DFT results

- Ba3N2Sb2Sr3 in P6_3/mmc, hexagonal: r2SCAN+rVV10 energy above hull 12 meV/atom, cohesive energy 3.91 eV/atom, density 5.24 g/cm³, formation energy with spin-orbit coupling -1.139 eV/atom
- Cl2IRh in C2/m, monoclinic: r2SCAN+rVV10 shifted to the HSE06 gap refractive index at long wavelengths 2.48, electronic permittivity 6.17, refractive index at 589 nm 2.76, birefringence at long wavelengths 0.355, birefringence at 589 nm 0.474, onset of direct absorption at 1 per μm 2.51 eV
- GeLa6S5 in C2/m, monoclinic: HSE06 theoretical band gap 0.0 eV
- Zr2ON2 in C2: r2SCAN + SOC r2SCAN gap with the coupling 2.39 eV